We ran rev-vdW-DF2 on the reaction Ta(NH3)I2* → Ta(NH2)I2* + H* on N-terminated ε-TaN(10-11) (remark: the barrier may be too low, as DFT didn't follow the whole path; the barrier may be far too high, as the path may not begin at the reactant's lowest pose) and found that its N–H distance in the transition state, breaking bond is 1.42 Å, its magnitude of the TS imaginary frequency with the slab atoms held fixed is 1266 1/cm, its net atomic Bader charges summed over the adsorbate in the transition state is -0.22 e and its ZPE difference between transition state and initial state is -0.17 eV. We ran rev-vdW-DF2 on the dissociation of adsorbed NH3 into adsorbed NH2 and H on CO-precovered Mo(110) (12.5 CO per nm²) (A = 1.12 nm²) and found that its N–H distance in the transition state, breaking bond is 1.41 Å, its magnitude of the TS imaginary frequency with the slab atoms held fixed is 1287 1/cm, its net atomic Bader charges summed over the adsorbate in the transition state is -0.22 e and its ZPE difference between transition state and initial state is -0.19 eV. We ran rev-vdW-DF2 on the reaction Ti(NH3)CpCl2* → Ti(NH2)CpCl2* + H* on N/Ti-terminated TiN(100) and found that its N–H distance in the transition state, breaking bond is 1.38 Å, its magnitude of the TS imaginary frequency with the slab atoms held fixed is 1434 1/cm, its net atomic Bader charges summed over the adsorbate in the transition state is -0.32 e and its ZPE difference between transition state and initial state is -0.14 eV. When Mo(NH2)(CO)3(ad) → Mo(NH)(CO)3(ad) + H(ad) on β-Mo2N(001) (Mo/N-terminated) is calculated with rev-vdW-DF2, the N–H distance in the transition state, breaking bond is 1.34 Å, the magnitude of the TS imaginary frequency with the slab atoms held fixed is 1110 1/cm, the net atomic Bader charges summed over the adsorbate in the transition state is -1.91 e and the ZPE difference between transition state and initial state is -0.18 eV.